When the band of the O-H stretch of hydrogen-bonded OH bonded to Ta (one mode per cell) on a-Ta₂O₅ surface at a coverage of 4.7 OH/nm² (computational cell 1.3 nm² in area) is calculated with PBEsol (remark: one small patch, and a learned potential made the glass), the mean bond distance of the stretching bonds is 1.010 angstrom.

When the band of the O-H stretch of hydrogen-bonded OH bonded to Si (the 2nd highest in wavenumber of 3 such; one mode per cell) at the reacting site before the step O-H* + HfCl4 → O-HfCl3* + HCl on a-SiO₂ surface at a coverage of 4.1 OH/nm² (computational cell 1.5 nm² in area) is calculated with rev-vdW-DF2 (remark: such values missed their lab check in r2SCAN+rVV10; one small patch, and a learned potential made the glass), the harmonic frequency is 3443 cm⁻¹.

When interstitial Al in amorphous Ru₅₀Ti₅₀ (largest-void insertion with ionic relaxation, mean of the per-site values) is calculated with r2SCAN (remark: this method missed its lab check; a learned potential made the glass; other atoms move most in some hops; some hops don't start from their lowest state; the glass settled further at some sites; single hops understate the barrier to diffusion), the activation energy of the lowest-barrier elementary jump is 1.43 eV.

When a Zn atom (neighbours O at 1.97, 1.97, 1.99 and 2.02 Å; nearest metal Zn at 2.89 Å; 3.48 Å from the defect) at an O vacancy (charge +2; the missing O was bonded to 4 Zn; nearest metals Zn at 1.9 Å, Zn at 2.0 Å, Zn at 2.1 Å, Zn at 2.5 Å and Zn at 2.9 Å) in amorphous In-Zn oxide (In:Zn = 1:5) is calculated with LAK ΔSCF on r2SCAN geometries (remark: not checked against measurements; a learned potential made the glass; without the cell's charged background, about 0.2 eV higher per unit of positive charge), the Zn 2p chemical shift in binding energy, referenced to the average of all Zn sites in the defect-free film is -0.08 eV.